First-principles data

- C3 Mo1 Ta2 (P63/mmc): r²SCAN ΔEf -0.44 eV atom⁻¹
- O4 Os1 Tl1 (I41/a): r²SCAN ΔEf -1.02 eV atom⁻¹
- Hf10 La6 S20 Se6 Tl1 (C2/m): r²SCAN ΔEf -1.97 eV atom⁻¹
- MgVO3 (P-1), no spin: r²SCAN ΔEf -2.76 eV atom⁻¹
- ordered NiGe0.5Si0.5 (P21/m): r²SCAN ΔEf -0.36 eV atom⁻¹
- ordered Zr0.25Ti0.75Si (Pmmn): r²SCAN ΔEf -0.81 eV atom⁻¹
- B31 Ga1 N32 (P-43m): r²SCAN ΔEf -1.25 eV atom⁻¹
- Mo3Ge2N2 (Pbcm): r²SCAN ΔEf -0.05 eV atom⁻¹
- Ba1 Ga1 O3 Sc1 Sn1 Sr1 (P4/nmm): r²SCAN ΔEf -2.42 eV atom⁻¹
- Ge1 Li2 O4 Pd1 (Pnnm): r²SCAN ΔEf -1.53 eV atom⁻¹
- S52 Ti27 (C2): r2SCAN+rVV10 ΔEf -1.52 eV atom⁻¹
- Ag1 Ba4 Br2 O7 Sc2 (I4mm): r2SCAN+rVV10 ΔEf -2.89 eV atom⁻¹
- C1 Hf2 N1 (R-3m): HSE ΔEf -1.48 eV atom⁻¹
- Mg1 Rb1 Sb1 (P63/mmc): r²SCAN ΔEf -0.62 eV atom⁻¹
- Hg1 In1 Li1 S6 Zn3 (Pm): r²SCAN ΔEf -0.87 eV atom⁻¹
- Co4 Cu1 Pt4 (C2/m): r²SCAN ΔEf -0.04 eV atom⁻¹
- Ba2 Hf1 S6 Sn1 (P21/c): r2SCAN+rVV10 ΔEf -1.76 eV atom⁻¹
- Bi1 O56 P15 Tl32 (P3m1): r²SCAN ΔEf -1.72 eV atom⁻¹
- Ga1 Nb4 S8 (R3m): r²SCAN ΔEf -1.21 eV atom⁻¹
- C6 Ti5 V4 (C2/m): r²SCAN ΔEf -0.77 eV atom⁻¹
- MnGaO3 (P-1): r²SCAN ΔEf -2.06 eV atom⁻¹
- Al2 Li2 Pt1 (R-3m): r²SCAN ΔEf -0.74 eV atom⁻¹
- Cs2Sc4S5 (P-1), no spin: r2SCAN+rVV10 ΔEf -1.86 eV atom⁻¹
- O2 Si1 (Ia-3d): r²SCAN ΔEf -3.01 eV atom⁻¹ [expt.: O2 Si1 (alpha quartz, P3121): formation enthalpy -910.94 kJ/mol]